compound  space group  system  theory  result
yttrium oxytelluride (Y2O2Te)  I4/mmm  -  DFT (LDA)  volume per atom 17.9 Å³/atom
NiGeN2  P6_3/mmc  -  DFT-r2SCAN  lowest zone-center optical phonon frequency (negative if imaginary) 65.18 cm-1
B2 TiRu  Pm-3m  -4.5% uniaxial strain along [111], other dimensions held  SevenNet-l3i5 (machine-learned potential)  E(ε) − E(0) 31.81 meV/atom; uniaxial stress (+ tensile, − compressive) -15.99 GPa
Ti3Mo2Rh  P4/mmm  -  DFT-PBEsol  ΔEf -0.37 eV/atom